DFT results

Task: estimate the r2SCAN+rVV10 result for the TDMAZ precursor adsorbed on clean Cu(100) (adsorbed without dissociation, 0.99/nm²).
Answer: surface deformation energy 0.26 eV, ΔE_def of the adsorbate 1.02 eV, adsorbate-surface interaction energy E_int at the adsorbed geometry -3.61 eV and ΔEc,nl on adsorption (nonlocal dispersion term) -1.16 eV

Task: estimate the r2SCAN result for an O atom (bonded to 4 Zn; 3.32 Å from the defect) at an O vacancy holding one H (charge +1; as H on metal; the missing O was bonded to 4 Zn; nearest metals Zn at 1.9 Å, Zn at 2.0 Å, Zn at 2.1 Å, Zn at 2.7 Å and Zn at 3.4 Å) in amorphous In-Zn oxide (In:Zn = 1:3) (remark: such values missed their lab check; a learned potential made the glass).
Answer: ¹⁷O C_Q -2.31 MHz and ηQ 0.63

Q: What does rev-vdW-DF2 give for HCHO(ad) → CH2(ad) + O(ad) on Cp/Rh(111) (Cp precoverage 1.9 × 10¹⁴ cm⁻²) (supercell area of 1.57 nm²) (remark: not checked against measurements)?
A: The reaction energy E_rxn, non-interacting separate adsorbates is -0.25 eV.

Task: estimate the r2SCAN result for wurtzite GaN alloyed with Be and Si at 4.17% and 4.17% of the cation sites, respectively (σ = 0, single SQS configuration, Ga44Be2Si2N48) (remark: not checked against measurements).
Answer: stiffened longitudinal acoustic velocity along c 8.29 km/s

Q: What does r2SCAN give for an O atom (bonded to 4 Ga; 3.89 Å from the defect) at interstitial H (charge +1; as a hydroxyl; nearest metals Ga at 2.4 Å, Ga at 2.5 Å, Ga at 2.9 Å, In at 3.0 Å and Ga at 3.1 Å) in a-In-Ga-O (cation ratio In:Ga = 1:5) (remark: such values missed their lab check; a learned potential made the glass; includes a lasting rearrangement of the glass)?
A: The ¹⁷O C_Q is -2.24 MHz and the ηQ is 0.52.

Q: What does RPBE on r2SCAN+rVV10 geometries give for the short-circuited NbN(111)/Pca2_1-HfO2(001)/NbN(111) heterostructure with each electrode terminated by its Nb plane (film thickness 8 cation planes, misfit strain taken up by rock-salt NbN, sharp interfaces, no domain walls, P measured from cubic fluorite) (remark: the same calculation in r2SCAN+rVV10 missed its lab check; includes any change in the interface's bonding)?
A: The n-type SBH difference between polarization states (away from minus toward the electrode) is -0.83 eV.

Task: estimate the HSE06 on r2SCAN geometries result for 4H-SiC (P63mc) with Pb on 1.56% of the C sites (7.6×10²⁰ cm⁻³) (periodic array of neutral dopants, site beside 4 Si (hexagonal), at the undoped r2SCAN lattice, site symmetry 3m, no spin-orbit coupling) (remark: not checked against measurements; another form is close in energy, and other methods may prefer it).
Answer: doped-to-undoped conduction band velocity ratio at the filling level for one electron per dopant, corrected for supercell band folding 0.97, unfolded conduction-band spectral weight at the Fermi level expected for one electron per dopant 95 %, relative Pb weight in conduction-band states at the one-electron-per-dopant filling level 2.9 % and host CB weight on the substitution site before doping (at EF for one electron per dopant) 0.3 %

Q: What does RPBE//rev-vdW-DF2 give for the elementary step MoOCl4* → MoOCl3* + Cl* on Si-covered Mo(321) with 5.4 preadsorbed Si atoms per nm² (supercell area of 1.11 nm²) (remark: further bonds break past the saddle)?
A: The TS energy vs. gas-phase reactant is -2.01 eV and the change in transition-state energy from the clean surface, with both energies relative to the gas is 2.59 eV.